Q: What does Boltzmann transport at a constant relaxation time (r2SCAN's bands fitted to HSE06's, with spin-orbit coupling) give for Mg₃PbO (space group Pm-3m, no. 221) (temperature: 300, bands: hse06)?
A: The S (undoped, T = 300 K) is 21 μV/K.

Q: What does HSE06 give for Ba3Ir2O9 (space group P63/mmc)?
A: The computed band-gap energy is 2.2 eV.

Q: What does r2SCAN give for Zn₂AuInSn₂Te₈ (space group P-4, no. 81) (temperature: 300)?
A: The r2SCAN BTE lattice thermal conductivity along c at 300 K is 0.73 W m⁻¹ K⁻¹.

Q: What does r2SCAN, intrinsic part, bands filled at 300 K give for KCa₃N₁₂ (space group P6/mmm, no. 191)?
A: The σSH (r2SCAN) is 2 ħ/e S/cm and the r2SCAN spin Hall conductivity with spin polarization parallel to the spin current is 2 ħ/e S/cm.